Relaxed structures from a DFT study of the reaction O-H* + Si2Cl6 → O-Si(SiCl3)Cl2* + HCl (first ligand exchange; SiCl3 = trichlorosilyl) on hydroxylated monoclinic ZrO2(-111), with 2.3 terminal OH, 2.3 bridging OH and 2.3 H2O per nm²

They can include metastable forms, forms that only their symmetry keeps from distorting, and reference structures, such as a clean host or a free molecule. Many lattices were held, and may come from another functional. Learned potentials proposed many of the starting structures, and made any amorphous part.

A slab (6 Cl, 24 H, 84 O, 2 Si and 36 Zr atoms), relaxed in r2SCAN+rVV10 with the first 54 atoms held:
152
Lattice="11.9703 0 0 -4.9808 11.1149 0 0 0 30" pbc="T T F"
H 5.86 0.413 6.001
H 0.212 4.119 6
H 6.529 7.819 6
H 2.756 1.686 6.136
H 9.077 5.382 6.142
H 3.428 9.094 6.138
O 3.111 2.58 6.241
H 2.304 3.185 6.204
O -2.541 6.278 6.242
H 8.622 6.88 6.203
O 3.781 9.988 6.242
H 2.974 10.592 6.203
O 6.649 0.411 6.551
O 0.999 4.117 6.552
O 7.317 7.815 6.551
H 7.423 2.475 6.791
H 1.771 6.178 6.793
H -3.879 9.885 6.791
O 7.936 3.178 7.227
O 2.284 6.882 7.227
O -3.366 10.587 7.227
O 10.723 0.509 7.805
O 5.073 4.215 7.805
O -0.578 7.92 7.805
O 4.259 0.51 7.94
O -1.391 4.214 7.941
O 4.928 7.92 7.941
Zr 9.599 2.321 8.351
Zr 3.822 2.596 8.441
Zr 3.948 6.026 8.35
Zr -1.828 6.301 8.441
Zr -1.702 9.731 8.35
Zr 4.492 10.006 8.441
O 8.315 0.715 8.514
O 2.665 4.42 8.515
O -2.986 8.125 8.513
Zr 6.312 0.16 8.611
O 1.773 2 8.566
Zr 0.662 3.865 8.612
O 8.094 5.705 8.568
Zr 6.982 7.569 8.611
O 2.442 9.41 8.565
Zr 0.514 0.441 8.912
Zr 6.833 4.146 8.912
Zr 1.183 7.851 8.912
O 5.869 2.146 9.228
O 0.219 5.851 9.228
O 6.539 9.556 9.228
O -0.573 2.288 9.497
O 5.747 5.994 9.497
O 0.096 9.698 9.497
O 8.567 3.174 9.825
O 2.917 6.88 9.825
O -2.733 10.584 9.825
O 3.777 2.902 10.491
O -1.872 6.612 10.502
O 4.446 10.317 10.488
O 6.676 0.202 10.876
O 1.027 3.92 10.886
O 7.351 7.607 10.882
O 6.54 4.04 11.049
O 0.219 0.336 11.052
O 0.892 7.742 11.055
Zr 5.525 2.042 11.398
Zr -0.144 5.755 11.406
Zr 6.194 9.456 11.398
O 4.247 0.458 11.638
O -1.407 4.161 11.627
O 4.916 7.867 11.624
Zr -0.256 2.355 11.674
Zr 6.064 6.053 11.656
Zr 0.41 9.762 11.67
Zr 8.592 3.557 11.85
Zr 2.944 7.279 11.836
Zr -2.71 10.965 11.847
O 9.748 1.736 11.87
O 4.081 5.447 11.851
O -1.558 9.14 11.858
Zr 8.472 0.146 12.074
Zr 2.829 3.849 12.068
Zr -2.828 7.558 12.097
O 1.788 1.865 12.43
O 8.105 5.566 12.444
O 2.453 9.281 12.439
O 7.313 2 12.608
O 1.66 5.712 12.643
O -3.983 9.405 12.605
O 4.561 2.989 12.983
O -1.087 6.662 13.021
O 5.214 10.364 12.981
O -0.225 2.784 13.705
O 6.07 6.437 13.685
O 0.426 10.141 13.699
O 8.931 3.621 14.009
O 3.272 7.34 13.983
O -2.363 11.038 14.005
O 8.127 0.056 14.237
O 2.472 3.751 14.236
O -3.196 7.463 14.253
Zr 1.514 1.747 14.566
Zr 7.826 5.464 14.574
Zr 2.175 9.185 14.586
O 0.221 0.193 14.771
Zr 2.033 5.749 14.791
Zr 7.679 2.041 14.862
O 6.557 3.902 14.881
O 0.919 7.603 14.937
Zr -3.617 9.455 14.864
O 5.666 1.487 14.977
Zr 4.514 3.304 15.032
O 6.352 8.884 15.025
Zr 5.191 10.726 15.03
O 0.086 5.169 15.142
Zr -1.12 7.035 15.082
Zr -1.264 3.587 15.224
Zr 5.051 7.307 15.163
Zr -0.591 11.005 15.21
O 9.726 1.694 15.534
O -1.557 9.079 15.487
O 4.008 5.405 15.558
O 3.263 1.702 15.701
O -2.396 5.409 15.665
O 3.935 9.1 15.696
O 1.142 10.159 16.233
O 0.402 2.557 16.268
O 6.674 6.364 16.275
H 1.635 10.837 16.727
H 7.211 6.953 16.826
O 7.352 1.833 16.927
H 0.903 3.079 16.905
O -3.896 9.522 16.919
O 1.77 5.894 17.067
H 11.21 0.68 17.225
O 5.242 3.365 17.222
H 0.928 6.394 17.248
H 6.785 10.316 17.23
O 5.926 10.873 17.183
H 6.05 2.758 17.27
H 5.602 4.262 17.306
O -0.688 6.981 17.295
H 8.142 1.846 17.478
H -3.144 9.592 17.519
H 2.448 6.201 17.678
H -0.754 9.001 17.761
Cl -1.369 4.12 18.271
Si -1.352 6.208 18.51
Cl -1.035 10.07 18.459
Cl 8.683 6.744 18.91
Cl 1.631 7.582 19.937
Si -0.094 6.592 20.463
Cl 0.439 4.854 21.381
Cl -1.098 7.76 21.788

A slab (6 Cl, 24 H, 84 O, 2 Si and 36 Zr atoms), relaxed in r2SCAN+rVV10 with the first 54 atoms held:
152
Lattice="11.9703 0 0 -4.9808 11.1149 0 0 0 30" pbc="T T F"
H 5.86 0.413 6.001
H 0.212 4.119 6
H 6.529 7.819 6
H 2.756 1.686 6.136
H 9.077 5.382 6.142
H 3.428 9.094 6.138
O 3.111 2.58 6.241
H 2.304 3.185 6.204
O -2.541 6.278 6.242
H 8.622 6.88 6.203
O 3.781 9.988 6.242
H 2.974 10.592 6.203
O 6.649 0.411 6.551
O 0.999 4.117 6.552
O 7.317 7.815 6.551
H 7.423 2.475 6.791
H 1.771 6.178 6.793
H -3.879 9.885 6.791
O 7.936 3.178 7.227
O 2.284 6.882 7.227
O -3.366 10.587 7.227
O 10.723 0.509 7.805
O 5.073 4.215 7.805
O -0.578 7.92 7.805
O 4.259 0.51 7.94
O -1.391 4.214 7.941
O 4.928 7.92 7.941
Zr 9.599 2.321 8.351
Zr 3.822 2.596 8.441
Zr 3.948 6.026 8.35
Zr -1.828 6.301 8.441
Zr -1.702 9.731 8.35
Zr 4.492 10.006 8.441
O 8.315 0.715 8.514
O 2.665 4.42 8.515
O -2.986 8.125 8.513
Zr 6.312 0.16 8.611
O 1.773 2 8.566
Zr 0.662 3.865 8.612
O 8.094 5.705 8.568
Zr 6.982 7.569 8.611
O 2.442 9.41 8.565
Zr 0.514 0.441 8.912
Zr 6.833 4.146 8.912
Zr 1.183 7.851 8.912
O 5.869 2.146 9.228
O 0.219 5.851 9.228
O 6.539 9.556 9.228
O -0.573 2.288 9.497
O 5.747 5.994 9.497
O 0.096 9.698 9.497
O 8.567 3.174 9.825
O 2.917 6.88 9.825
O -2.733 10.584 9.825
O 3.779 2.905 10.49
O -1.867 6.614 10.493
O 4.452 10.331 10.486
O 6.675 0.21 10.883
O 1.035 3.919 10.879
O 7.35 7.61 10.876
O 6.535 4.038 11.048
O 0.221 0.341 11.052
O 0.89 7.745 11.059
Zr 5.527 2.041 11.399
Zr -0.129 5.746 11.379
Zr 6.19 9.461 11.394
O 4.244 0.453 11.624
O -1.405 4.162 11.604
O 4.912 7.865 11.595
Zr -0.256 2.356 11.671
Zr 6.061 6.05 11.655
Zr 0.406 9.776 11.708
Zr 8.592 3.564 11.845
Zr 2.943 7.287 11.83
O 9.756 1.741 11.887
O 4.084 5.443 11.873
O -1.554 9.138 11.883
Zr -2.703 10.972 11.857
Zr 8.471 0.154 12.078
Zr 2.833 3.841 12.071
Zr -2.844 7.56 12.071
O 1.781 1.866 12.438
O 8.109 5.566 12.425
O 2.456 9.291 12.421
O 7.317 2.008 12.61
O 1.654 5.714 12.642
O -3.98 9.414 12.595
O 4.536 2.935 12.988
O -1.089 6.638 12.994
O 5.209 10.344 12.979
O -0.206 2.841 13.701
O 6.093 6.486 13.668
O 0.455 10.192 13.744
O 8.95 3.646 14.004
O 3.279 7.36 13.964
O -2.337 11.062 14.04
O 8.141 0.076 14.234
O 2.473 3.77 14.235
O -3.213 7.445 14.211
Zr 1.523 1.758 14.574
Zr 7.832 5.467 14.567
Zr 2.192 9.199 14.567
O 0.226 0.208 14.729
O 6.518 3.931 14.693
Zr 2.035 5.765 14.774
Zr -3.596 9.456 14.84
Zr 7.686 2.076 14.86
O 0.923 7.59 14.912
Zr 4.524 3.326 15.034
Zr -1.116 7.019 14.977
O 6.379 8.886 15.05
Zr 5.206 10.732 15.024
O 5.706 1.517 15.143
Zr 5.058 7.328 15.142
Zr -1.266 3.585 15.212
O 0.106 5.187 15.235
Zr -0.593 11.026 15.348
O -1.546 9.022 15.375
O 9.756 1.673 15.496
O 4.002 5.439 15.546
O 3.259 1.756 15.697
O -2.369 5.435 15.68
O 3.951 9.098 15.693
O 1.226 10.113 16.191
O 0.361 2.565 16.304
O 6.657 6.335 16.276
O 7.672 2.718 16.844
H 7.197 6.918 16.829
H 0.903 3.097 16.899
O -3.828 9.583 16.892
H 5.529 4.592 17.143
O 1.923 6.073 17.098
H 1.335 10.079 17.145
H 11.244 0.7 17.204
H 6.221 3.204 17.215
O 5.307 3.646 17.164
H 6.846 10.346 17.192
O 5.972 10.889 17.167
H 1.262 6.723 17.383
O -0.794 7.423 17.409
H -0.873 8.42 17.382
H -3.054 9.83 17.425
H 8.288 2.31 17.458
H 2.731 6.206 17.605
Cl -1.047 10.59 17.939
Cl -0.918 4.726 18.636
Si -1.346 6.716 18.79
Cl 8.632 6.966 19.062
Cl 1.694 8.159 19.843
Si -0.137 7.597 20.591
Cl -1.036 9.198 21.432
Cl 0.151 6.161 22

A slab (6 Cl, 24 H, 84 O, 2 Si and 36 Zr atoms), relaxed in r2SCAN+rVV10 with the first 54 atoms held:
152
Lattice="11.9703 0 0 -4.9808 11.1149 0 0 0 30" pbc="T T F"
H 5.86 0.413 6.001
H 0.212 4.119 6
H 6.529 7.819 6
H 2.756 1.686 6.136
H 9.077 5.382 6.142
H 3.428 9.094 6.138
O 3.111 2.58 6.241
H 2.304 3.185 6.204
O -2.541 6.278 6.242
H 8.622 6.88 6.203
O 3.781 9.988 6.242
H 2.974 10.592 6.203
O 6.649 0.411 6.551
O 0.999 4.117 6.552
O 7.317 7.815 6.551
H 7.423 2.475 6.791
H 1.771 6.178 6.793
H -3.879 9.885 6.791
O 7.936 3.178 7.227
O 2.284 6.882 7.227
O -3.366 10.587 7.227
O 10.723 0.509 7.805
O 5.073 4.215 7.805
O -0.578 7.92 7.805
O 4.259 0.51 7.94
O -1.391 4.214 7.941
O 4.928 7.92 7.941
Zr 9.599 2.321 8.351
Zr 3.822 2.596 8.441
Zr 3.948 6.026 8.35
Zr -1.828 6.301 8.441
Zr -1.702 9.731 8.35
Zr 4.492 10.006 8.441
O 8.315 0.715 8.514
O 2.665 4.42 8.515
O -2.986 8.125 8.513
Zr 6.312 0.16 8.611
O 1.773 2 8.566
Zr 0.662 3.865 8.612
O 8.094 5.705 8.568
Zr 6.982 7.569 8.611
O 2.442 9.41 8.565
Zr 0.514 0.441 8.912
Zr 6.833 4.146 8.912
Zr 1.183 7.851 8.912
O 5.869 2.146 9.228
O 0.219 5.851 9.228
O 6.539 9.556 9.228
O -0.573 2.288 9.497
O 5.747 5.994 9.497
O 0.096 9.698 9.497
O 8.567 3.174 9.825
O 2.917 6.88 9.825
O -2.733 10.584 9.825
O 3.782 2.9 10.487
O -1.867 6.619 10.496
O 4.452 10.338 10.487
O 6.676 0.209 10.885
O 1.033 3.921 10.874
O 7.35 7.61 10.877
O 6.537 4.038 11.048
O 0.218 0.338 11.051
O 0.889 7.745 11.06
Zr 5.531 2.038 11.398
Zr -0.133 5.749 11.382
Zr 6.188 9.461 11.395
O 4.245 0.453 11.63
O -1.408 4.164 11.597
O 4.913 7.864 11.59
Zr -0.257 2.356 11.662
Zr 6.063 6.052 11.658
Zr 0.404 9.775 11.715
Zr 8.59 3.564 11.846
Zr 2.944 7.285 11.829
O 9.756 1.74 11.895
O 4.088 5.443 11.871
O -1.557 9.139 11.883
Zr -2.705 10.971 11.854
Zr 8.469 0.152 12.082
Zr 2.833 3.842 12.059
Zr -2.845 7.561 12.078
O 1.781 1.868 12.425
O 8.108 5.567 12.427
O 2.461 9.29 12.417
O 7.32 2.006 12.614
O 1.657 5.711 12.633
O -3.983 9.414 12.597
O 4.548 2.94 12.983
O -1.093 6.64 13.006
O 5.192 10.33 12.986
O -0.2 2.86 13.683
O 6.103 6.495 13.674
O 0.455 10.173 13.746
O 8.95 3.659 14.007
O 3.293 7.359 13.959
O -2.345 11.069 14.035
O 2.473 3.774 14.208
O -3.215 7.444 14.221
O 8.124 0.07 14.26
Zr 1.51 1.766 14.56
Zr 7.84 5.474 14.571
Zr 2.197 9.186 14.554
O 0.205 0.221 14.684
O 6.531 3.923 14.714
Zr 2.033 5.747 14.764
Zr -3.602 9.467 14.838
Zr 7.686 2.076 14.873
O 0.943 7.567 14.858
Zr 4.528 3.327 15.019
Zr -1.112 7.03 14.997
Zr 5.205 10.74 15.03
O 6.383 8.894 15.088
O 5.71 1.483 15.153
Zr -1.26 3.597 15.192
O 0.093 5.196 15.217
Zr 5.056 7.33 15.15
Zr -0.623 11.031 15.345
O -1.561 9.032 15.371
O 9.755 1.69 15.488
O 4.029 5.441 15.513
O 3.252 1.787 15.657
O -2.364 5.443 15.708
O 3.941 9.106 15.693
O 0.36 2.587 16.292
O 6.657 6.316 16.289
O 1.087 9.881 16.264
H 0.949 3.128 16.834
O 7.604 2.567 16.89
H 7.192 6.877 16.866
O -3.794 9.75 16.868
H 0.158 8.512 16.987
H 5.614 4.584 17.097
O 1.999 5.286 17.056
H 1.456 10.298 17.051
H 11.192 0.748 17.213
O 5.293 3.666 17.166
H 6.873 10.427 17.183
O 5.965 10.925 17.162
H 6.154 3.142 17.261
O -0.245 7.645 17.289
H -3.013 9.978 17.4
H 8.269 2.239 17.501
H 2.858 5.246 17.496
H 1.289 5.447 17.7
Cl -1.055 10.926 17.91
Si -0.723 7.499 18.839
Cl -2.71 7.756 19.141
Cl -0.376 5.481 19.212
Cl 2.224 9.467 19.379
Si 0.582 8.733 20.357
Cl -0.431 10.203 21.3
Cl 1.271 7.435 21.775

A slab (6 Cl, 24 H, 84 O, 2 Si and 36 Zr atoms), relaxed in r2SCAN+rVV10 with the first 54 atoms held:
152
Lattice="11.9703 0 0 -4.9808 11.1149 0 0 0 30" pbc="T T F"
H 5.86 0.413 6.001
H 0.212 4.119 6
H 6.529 7.819 6
H 2.756 1.686 6.136
H 9.077 5.382 6.142
H 3.428 9.094 6.138
O 3.111 2.58 6.241
H 2.304 3.185 6.204
O -2.541 6.278 6.242
H 8.622 6.88 6.203
O 3.781 9.988 6.242
H 2.974 10.592 6.203
O 6.649 0.411 6.551
O 0.999 4.117 6.552
O 7.317 7.815 6.551
H 7.423 2.475 6.791
H 1.771 6.178 6.793
H -3.879 9.885 6.791
O 7.936 3.178 7.227
O 2.284 6.882 7.227
O -3.366 10.587 7.227
O 10.723 0.509 7.805
O 5.073 4.215 7.805
O -0.578 7.92 7.805
O 4.259 0.51 7.94
O -1.391 4.214 7.941
O 4.928 7.92 7.941
Zr 9.599 2.321 8.351
Zr 3.822 2.596 8.441
Zr 3.948 6.026 8.35
Zr -1.828 6.301 8.441
Zr -1.702 9.731 8.35
Zr 4.492 10.006 8.441
O 8.315 0.715 8.514
O 2.665 4.42 8.515
O -2.986 8.125 8.513
Zr 6.312 0.16 8.611
O 1.773 2 8.566
Zr 0.662 3.865 8.612
O 8.094 5.705 8.568
Zr 6.982 7.569 8.611
O 2.442 9.41 8.565
Zr 0.514 0.441 8.912
Zr 6.833 4.146 8.912
Zr 1.183 7.851 8.912
O 5.869 2.146 9.228
O 0.219 5.851 9.228
O 6.539 9.556 9.228
O -0.573 2.288 9.497
O 5.747 5.994 9.497
O 0.096 9.698 9.497
O 8.567 3.174 9.825
O 2.917 6.88 9.825
O -2.733 10.584 9.825
O 3.785 2.912 10.484
O -1.871 6.608 10.496
O 4.45 10.335 10.49
O 6.682 0.198 10.879
O 1.027 3.928 10.885
O 7.349 7.618 10.876
O 0.889 7.742 11.048
O 0.214 0.339 11.059
O 6.54 4.042 11.051
Zr 5.533 2.04 11.392
Zr -0.136 5.748 11.383
Zr 6.187 9.461 11.395
O 4.249 0.455 11.611
O -1.409 4.166 11.628
O 4.907 7.86 11.57
Zr -0.259 2.366 11.725
Zr 6.06 6.056 11.656
Zr 0.402 9.764 11.666
Zr 2.947 7.282 11.83
Zr -2.716 10.986 11.837
O 9.755 1.728 11.912
Zr 8.596 3.559 11.861
O 4.092 5.445 11.89
O -1.565 9.148 11.854
Zr 8.466 0.139 12.084
Zr 2.828 3.839 12.062
Zr -2.844 7.575 12.075
O 1.795 1.879 12.415
O 8.106 5.574 12.43
O 2.437 9.277 12.434
O 7.324 1.999 12.604
O 1.654 5.719 12.64
O -3.989 9.417 12.61
O 4.55 2.931 12.973
O -1.072 6.695 12.995
O 5.164 10.268 12.999
O -0.187 2.84 13.735
O 6.108 6.556 13.674
O 0.427 10.148 13.71
O 8.956 3.667 14.045
O 3.275 7.36 13.972
O -2.336 11.059 13.971
O 2.5 3.767 14.216
O -3.196 7.493 14.212
O 8.092 0.043 14.252
O 0.176 0.198 14.572
Zr 1.514 1.751 14.57
Zr 7.833 5.482 14.558
Zr 2.197 9.185 14.574
O 6.531 3.924 14.704
Zr 2.03 5.748 14.77
Zr -3.616 9.508 14.835
Zr 7.698 2.061 14.861
Zr 4.537 3.312 15.007
Zr -1.129 7.036 14.987
O 0.945 7.603 14.991
Zr 5.206 10.754 15.026
O 5.715 1.467 15.084
O 0.062 5.224 15.147
Zr 5.054 7.321 15.175
Zr -0.615 11.012 15.196
Zr -1.271 3.622 15.337
O 6.439 8.893 15.267
O 9.742 1.647 15.418
O 4.026 5.447 15.523
O -1.586 9.067 15.497
O 3.308 1.721 15.666
O -2.389 5.513 15.663
O 3.938 9.101 15.689
O 0.537 2.652 16.19
O 6.627 6.25 16.282
O 1.025 10.012 16.318
O -3.555 10.517 16.709
O 7.5 2.294 16.911
H 7.179 6.767 16.882
H 1.541 10.603 16.884
O 1.902 5.401 17.044
H 0.243 8.192 17.047
H 0.523 2.378 17.112
H 5.621 4.507 17.113
H 6.94 10.81 17.145
H 6.172 3.04 17.209
O 5.303 3.587 17.151
O 5.931 10.964 17.184
H 1.09 4.957 17.334
H 8.284 2.519 17.436
H 2.667 4.944 17.417
O -0.341 7.477 17.395
H -2.971 10.186 17.399
H 10.762 0.767 17.457
Cl -1.586 3.581 17.924
Cl -3.171 7.492 18.482
Si -1.177 7.856 18.748
Cl -0.963 9.865 19.104
Cl 1.181 5.578 20.272
Si -0.511 6.647 20.655
Cl -1.982 5.399 21.264
Cl -0.104 7.975 22.142

A slab (6 Cl, 24 H, 84 O, 2 Si and 36 Zr atoms), relaxed in r2SCAN+rVV10 with the first 54 atoms held:
152
Lattice="11.9703 0 0 -4.9808 11.1149 0 0 0 30" pbc="T T F"
H 5.86 0.413 6.001
H 0.212 4.119 6
H 6.529 7.819 6
H 2.756 1.686 6.136
H 9.077 5.382 6.142
H 3.428 9.094 6.138
O 3.111 2.58 6.241
H 2.304 3.185 6.204
O -2.541 6.278 6.242
H 8.622 6.88 6.203
O 3.781 9.988 6.242
H 2.974 10.592 6.203
O 6.649 0.411 6.551
O 0.999 4.117 6.552
O 7.317 7.815 6.551
H 7.423 2.475 6.791
H 1.771 6.178 6.793
H -3.879 9.885 6.791
O 7.936 3.178 7.227
O 2.284 6.882 7.227
O -3.366 10.587 7.227
O 10.723 0.509 7.805
O 5.073 4.215 7.805
O -0.578 7.92 7.805
O 4.259 0.51 7.94
O -1.391 4.214 7.941
O 4.928 7.92 7.941
Zr 9.599 2.321 8.351
Zr 3.822 2.596 8.441
Zr 3.948 6.026 8.35
Zr -1.828 6.301 8.441
Zr -1.702 9.731 8.35
Zr 4.492 10.006 8.441
O 8.315 0.715 8.514
O 2.665 4.42 8.515
O -2.986 8.125 8.513
Zr 6.312 0.16 8.611
O 1.773 2 8.566
Zr 0.662 3.865 8.612
O 8.094 5.705 8.568
Zr 6.982 7.569 8.611
O 2.442 9.41 8.565
Zr 0.514 0.441 8.912
Zr 6.833 4.146 8.912
Zr 1.183 7.851 8.912
O 5.869 2.146 9.228
O 0.219 5.851 9.228
O 6.539 9.556 9.228
O -0.573 2.288 9.497
O 5.747 5.994 9.497
O 0.096 9.698 9.497
O 8.567 3.174 9.825
O 2.917 6.88 9.825
O -2.733 10.584 9.825
O 3.783 2.905 10.484
O -1.874 6.605 10.498
O 4.449 10.329 10.49
O 6.68 0.197 10.878
O 1.024 3.926 10.885
O 7.35 7.615 10.877
O 0.888 7.739 11.049
O 0.214 0.339 11.059
O 6.541 4.041 11.051
Zr 5.532 2.038 11.391
Zr -0.137 5.749 11.387
Zr 6.19 9.459 11.395
O 4.25 0.453 11.625
O -1.409 4.166 11.637
O 4.912 7.86 11.587
Zr -0.263 2.365 11.721
Zr 6.063 6.055 11.659
Zr 0.403 9.76 11.663
Zr 2.948 7.275 11.832
O -1.567 9.147 11.848
Zr -2.717 10.977 11.836
O 9.75 1.73 11.898
Zr 8.594 3.559 11.859
O 4.093 5.442 11.876
Zr 8.468 0.139 12.081
Zr 2.828 3.843 12.059
Zr -2.844 7.573 12.082
O 1.794 1.875 12.414
O 8.105 5.571 12.436
O 2.444 9.27 12.428
O 7.323 1.999 12.603
O 1.657 5.712 12.642
O -3.993 9.417 12.611
O 4.556 2.947 12.969
O -1.075 6.701 12.995
O 5.181 10.296 12.996
O -0.201 2.809 13.739
O 6.1 6.52 13.684
O 0.425 10.123 13.704
O 8.946 3.666 14.05
O 3.279 7.348 13.972
O -2.355 11.055 13.977
O 8.079 0.025 14.243
O 2.496 3.757 14.211
O -3.201 7.483 14.222
Zr 1.513 1.757 14.55
Zr 7.829 5.479 14.57
Zr 2.197 9.169 14.565
O 0.192 0.208 14.671
O 6.536 3.913 14.749
Zr 2.023 5.735 14.784
Zr 7.689 2.042 14.856
Zr -3.619 9.499 14.859
O 5.696 1.455 15.037
Zr 4.534 3.301 15.005
Zr -1.128 7.025 14.996
O 0.951 7.58 14.972
Zr 5.194 10.738 15.029
O 0.045 5.197 15.101
Zr 5.05 7.31 15.181
O 6.414 8.884 15.213
Zr -0.617 11.003 15.181
Zr -1.297 3.616 15.335
O 9.737 1.629 15.377
O 4.036 5.439 15.528
O -1.587 9.07 15.47
O 3.294 1.706 15.67
O -2.39 5.502 15.683
O 3.926 9.091 15.692
O 0.586 2.722 16.241
O 6.649 6.275 16.299
O 1.011 9.997 16.315
O -3.641 10.281 16.817
O 7.44 2.143 16.907
H 1.33 4.145 16.883
H 7.189 6.793 16.909
H 1.534 10.576 16.889
O 1.86 4.985 16.956
H 0.258 8.285 16.972
H 0.398 2.233 17.051
H 6.137 2.94 17.209
O 5.285 3.515 17.16
H 5.623 4.428 17.155
H 6.863 10.688 17.223
O 5.864 10.898 17.208
H 2.726 4.756 17.323
O -0.311 7.54 17.291
H 8.226 2.372 17.432
H -3.014 9.976 17.481
H 10.701 0.679 17.554
Cl 10.239 3.345 17.879
Si -0.909 7.745 18.798
Cl -2.732 6.861 18.888
Cl -1.114 9.759 19.162
Cl 2.426 7.693 19.708
Cl 0.727 4.891 20.306
Si 0.638 6.913 20.324
Cl 0.225 7.56 22.205

A slab (6 Cl, 24 H, 84 O, 2 Si and 36 Zr atoms), relaxed in r2SCAN+rVV10 with the first 54 atoms held:
152
Lattice="11.9703 0 0 -4.9808 11.1149 0 0 0 30" pbc="T T F"
H 5.86 0.413 6.001
H 0.212 4.119 6
H 6.529 7.819 6
H 2.756 1.686 6.136
H 9.077 5.382 6.142
H 3.428 9.094 6.138
O 3.111 2.58 6.241
H 2.304 3.185 6.204
O -2.541 6.278 6.242
H 8.622 6.88 6.203
O 3.781 9.988 6.242
H 2.974 10.592 6.203
O 6.649 0.411 6.551
O 0.999 4.117 6.552
O 7.317 7.815 6.551
H 7.423 2.475 6.791
H 1.771 6.178 6.793
H -3.879 9.885 6.791
O 7.936 3.178 7.227
O 2.284 6.882 7.227
O -3.366 10.587 7.227
O 10.723 0.509 7.805
O 5.073 4.215 7.805
O -0.578 7.92 7.805
O 4.259 0.51 7.94
O -1.391 4.214 7.941
O 4.928 7.92 7.941
Zr 9.599 2.321 8.351
Zr 3.822 2.596 8.441
Zr 3.948 6.026 8.35
Zr -1.828 6.301 8.441
Zr -1.702 9.731 8.35
Zr 4.492 10.006 8.441
O 8.315 0.715 8.514
O 2.665 4.42 8.515
O -2.986 8.125 8.513
Zr 6.312 0.16 8.611
O 1.773 2 8.566
Zr 0.662 3.865 8.612
O 8.094 5.705 8.568
Zr 6.982 7.569 8.611
O 2.442 9.41 8.565
Zr 0.514 0.441 8.912
Zr 6.833 4.146 8.912
Zr 1.183 7.851 8.912
O 5.869 2.146 9.228
O 0.219 5.851 9.228
O 6.539 9.556 9.228
O -0.573 2.288 9.497
O 5.747 5.994 9.497
O 0.096 9.698 9.497
O 8.567 3.174 9.825
O 2.917 6.88 9.825
O -2.733 10.584 9.825
O 3.773 2.894 10.496
O -1.879 6.598 10.494
O 4.441 10.304 10.496
O 6.675 0.199 10.879
O 1.023 3.903 10.88
O 7.343 7.609 10.879
O 0.222 0.335 11.05
O 6.542 4.037 11.05
O 0.891 7.743 11.05
Zr 5.52 2.044 11.402
Zr -0.134 5.747 11.401
Zr 6.185 9.453 11.402
O 4.25 0.458 11.659
Zr -0.257 2.346 11.668
O -1.401 4.161 11.663
Zr 6.064 6.049 11.66
O 4.918 7.867 11.661
Zr 0.414 9.755 11.661
O 9.735 1.735 11.842
O 4.085 5.44 11.84
Zr 2.936 7.258 11.848
O -1.565 9.147 11.841
Zr -2.712 10.968 11.846
Zr 8.59 3.553 11.851
Zr 8.469 0.147 12.082
Zr 2.822 3.852 12.08
Zr -2.83 7.56 12.076
O 8.109 5.562 12.449
O 1.784 1.861 12.451
O 2.458 9.268 12.451
O 7.311 1.995 12.618
O 1.658 5.698 12.615
O -3.99 9.409 12.612
O 4.568 2.999 12.991
O -1.081 6.71 12.985
O 5.238 10.415 12.988
O -0.258 2.692 13.705
O 6.068 6.396 13.69
O 0.422 10.11 13.692
O 8.917 3.605 14.015
O 3.259 7.309 14.004
O -2.389 11.021 14.002
O 8.117 0.041 14.246
O 2.467 3.746 14.244
O -3.185 7.456 14.23
Zr 1.5 1.75 14.593
Zr 7.818 5.458 14.588
Zr 2.17 9.159 14.591
Zr 7.677 2.022 14.877
O 6.568 3.891 14.943
Zr 2.019 5.726 14.87
O 0.916 7.596 14.935
O 6.332 8.874 14.946
Zr -3.631 9.432 14.862
O 0.251 0.181 14.956
O 5.667 1.469 14.971
Zr 4.517 3.3 15.04
O 0.008 5.173 14.969
Zr -1.138 7.01 15.03
Zr 5.186 10.708 15.039
Zr -1.271 3.576 15.194
Zr 5.048 7.282 15.164
Zr -0.605 10.99 15.166
O 9.724 1.667 15.567
O 4.066 5.38 15.562
O -1.585 9.092 15.554
O 3.263 1.685 15.704
O -2.393 5.411 15.684
O 3.931 9.091 15.693
O 0.426 2.722 16.267
O 6.725 6.439 16.272
O 1.067 10.13 16.28
H 0.938 3.436 16.693
H 7.239 7.161 16.686
H 1.583 10.836 16.712
O 7.334 1.759 16.941
O 1.663 5.46 16.932
O -3.984 9.09 16.92
O -0.423 7.052 17.244
O 5.88 10.621 17.242
H 6.038 2.695 17.283
O 5.225 3.297 17.251
H 0.375 6.435 17.284
H -0.05 7.945 17.31
H 6.694 10.019 17.264
H 11.198 0.394 17.428
H 5.575 4.193 17.363
H 8.128 1.769 17.487
H 2.454 5.457 17.483
H -3.193 9.085 17.47
Cl -1.806 4.307 18.365
Cl 2.333 2.761 19.018
Cl 10.463 1.358 19.862
Si -1.113 3.348 20.032
Si 1.168 3.686 20.393
Cl 1.534 5.688 20.39
Cl 9.866 4.106 21.637
Cl 1.582 2.928 22.236
